Calculated properties

1. Sm₂Cu₃As₃ (Pnma): r²SCAN cell volume per atom 18.7 Å3/atom